First-principles data

compound; functional; result
1000 °C-grown GaP + 33% GaAs alloy (anion share 0.5, Be dopant at 10^17.5 atoms/cm³); our DFT code (r2SCAN); "log10 of the holes per cm³ 17.45; log10 of the compensating charge per cm³ 12.37; log10 of the solubility per cm³ 20.49; supersaturation -1.33 eV"
crystal of GaSb with magnesium doping of 10^20.05 per cm³, thermally annealed at 400 °C following 700 °C growth at anion share 0.7 under hydrogen at 10^−1 bar; VASP (PBEsol with hybrid band edges); "log10 of the holes per cm³ 19.88; acceptor level 0.0102 eV; log10 of the compensating charge per cm³ 19.12; log10 of the solubility per cm³ 19.48; supersaturation 0.194 eV"
Ge:Ga ([Ga] = 10^18.78 cm⁻³) grown at 900 °C; VASP (PBEsol with hybrid band edges); "log10 of the holes per cm³ 18.78; log10 of the solubility per cm³ 20.67"
GaSb, doped with 10^19 cm⁻³ Cd, grown at 400 °C with anion share 0.8; VASP (PBEsol with hybrid band edges); "log10 of the holes per cm³ 19.00; log10 of the compensating charge per cm³ 13.37; supersaturation -0.114 eV"
SnSe with Na impurities at 10^19.05 cm⁻³, grown at 700 °C under conditions corresponding to 0.6 on a scale from anion-poor (0) to anion-rich (1); our DFT code (r2SCAN); "log10 of the holes per cm³ 20.18; log10 of the solubility per cm³ 20.62; supersaturation -0.444 eV"
BAs grown in a hydrogen ambient (10^0 bar, 900 °C, anion share 0.35) with Be at a doping level of 10^19.6 cm⁻³; VASP (PBEsol with hybrid band edges); "log10 of the holes per cm³ 19.60; log10 of the solubility per cm³ 19.22; supersaturation 0.182 eV"
ZnTe, doped with 10^19.42 cm⁻³ P, grown at 1000 °C with anion share 0.3; our DFT code (r2SCAN); "log10 of the holes per cm³ 19.42; acceptor level 0.0447 eV; log10 of the compensating charge per cm³ 14; supersaturation -0.521 eV"
4H-SiC, doped with 10^18.4 cm⁻³ Al, grown at 1850 °C with anion share 1; our DFT code (r2SCAN); "log10 of the holes per cm³ 17.75; log10 of the compensating charge per cm³ 12.26; supersaturation -1.45 eV"